First-principles data

| Formula | Case | Theory | Remark | Areal binding energy per interlayer interface [meV Å⁻²] | Electrostatic potential step Δφ across the slab (vacuum above minus below) [mV] | out-of-plane 2D polarization (positive upward) [pC/m] |
|---|---|---|---|---|---|---|
| 5-layer stack of MoS2 in AbA BaB CbC BaB AbA stacking | stacking listed bottom to top, anions in uppercase | r2SCAN+rVV10 | not checked against measurements | 22.25 | 0.0 | 0.000 |